Calculated properties

[rev-vdW-DF2] NH2 adsorbate on Rh(111) predosed with 1.3 hfac per square nanometre, 1.57 nm² cell, hfac: hexafluoroacetylacetonate: smallest bond length between N of the adsorbate and Rh of the surface = 2.05 Å, r_max(N–H), adsorbate-internal bonds = 1.03 Å